With GAM, we obtain for As substituting for S (site 2 of 3) in Ba2Sn3S8 [C2/m] (1 in 16) a net spin moment of the cell of 1 μB and a largest spin moment on one atom of 0.377 μB.
With r2SCAN meta-GGA, we obtain for a substitutional P impurity at the S site (P_S) (next to 4 Cd) in Cd3Hg2ZnS6 [P3m1, no. 156] (1 in 18) (remark: doubtful: the moment doesn't fit the electron count, so bands are partly filled on this k-mesh) a net spin moment of the cell of 0.531 μB and a largest spin moment on one atom of 0.122 μB.
With DFT (PBEsol), we obtain for the neutral P self-interstitial (P_i) in LaPO4 (lanthanum orthophosphate) [P6_222, no. 180] (36-atom cell) a net spin moment of the cell of 1 μB and a largest spin moment on one atom of 0.162 μB.
With r2SCAN+rVV10, we obtain for a neutral Pt-on-Sn antisite in CoPt9Sn2 [P4/mmm] (24-atom cell) (remark: not the ground state; doubtful) a net spin moment of the cell of 7.282 μB.